First-principles data

m-ZrO2, Ta–O complex (Ta_Zr–O_i), charge 0, spin 1/2, about C1 symmetry, nucleus: Zr with 8 O at 2.05 to 2.39 Å, 2.19 Å from the atom with the most spin
functional: PBEsol on HSE06 geometries
remark: this charge is never the stable one
⁹¹Zr nuclear quadrupole coupling constant (NQCC): 20.8 MHz
spin density integrated over the atom's Voronoi cell: -0.011 electrons

ZrHfO4 (No. 7), Sr–vacancy complex (Sr_Hf–V_O), polar orthorhombic phase, Hf and Zr in alternate (001) planes, charge -1, spin 1/2, on the O site with 2 Hf and 1 Zr at a mean 2.11 Å, about C1 symmetry, nucleus: Zr with 6 O at 2.03 to 2.24 Å, with the most spin
functional: HSE06
⁹¹Zr nuclear quadrupole coupling constant (NQCC): -51.7 MHz
quadrupole asymmetry parameter: 0.18
spin density integrated over the atom's Voronoi cell: 0.325 electrons
integrated s spin density inside the atomic PAW sphere: 0.033 electrons
integrated p spin density inside the atomic PAW sphere: 0.007 electrons
atomic d spin population ρd (PAW sphere): 0.141 electrons